r²SCAN predicts that Ti15Sn4TcO40 (P-1, no. 2) has a maximum atomic magnetic moment μ_max of 1.66 Bohr magnetons, a saturation magnetic polarisation Js of 0.00 T and an energy gain of the FM state over the most stable alternative spin configuration of -5 meV per magnetic atom.
r2SCAN+U gives TlFeO3 (Pnma) an E_form of -1.26 eV per atom.
r2SCAN+rVV10 predicts that CsNi4Ge3 (P4/mmm, no. 123) has a shear modulus G of 27 GPa and a Young's modulus of 71 GPa.
r2SCAN, with faces that a learned potential relaxed and DFT didn't gives K2O2 (P-62m, no. 189) a 5 nm particle formation energy from slabs optimized with a machine learning potential rather than DFT of -1.087 eV per atom.